O6 Sn2 Zr1 in P$\bar{3}$1m, T = 600 K by r2SCAN -> cubic anharmonic force as a percentage of the harmonic force at classical thermal displacements 19, percent 4-phonon contribution to τ⁻¹ of heat-carrying phonons 5, percentage contribution of tunneling to thermal conductivity 6
Br1 In1 Te1 in P2$_{1}$/c, T = 300 K by r2SCAN+rVV10 -> cubic anharmonic force as a percentage of the harmonic force at classical thermal displacements 21, percent 4-phonon contribution to τ⁻¹ of heat-carrying phonons 19, percentage contribution of tunneling to thermal conductivity 10
Al1 Cu1 Fe1 O4 in P4$_{1}$22, T = 300 K by r2SCAN+U -> cubic anharmonic force as a percentage of the harmonic force at classical thermal displacements 16, percent 4-phonon contribution to τ⁻¹ of heat-carrying phonons 5, percentage contribution of tunneling to thermal conductivity 20
Ca2 Cl9 Cs3 Mg1 in P$\bar{3}$m1, T = 300 K by r2SCAN+rVV10 -> cubic anharmonic force as a percentage of the harmonic force at classical thermal displacements 24, percent 4-phonon contribution to τ⁻¹ of heat-carrying phonons 19, percentage contribution of tunneling to thermal conductivity 33